Computed values

Q: What does r2SCAN+rVV10 give for the reaction AlMe3 → AlMe2* + Me* (dissociative adsorption) on bare Si(100), with buckled dimers (p(2×2)) (1.18 nm² surface cell)?
A: The zero-point correction to the reaction energy (from the separated reactants to the product) is 0.09 eV.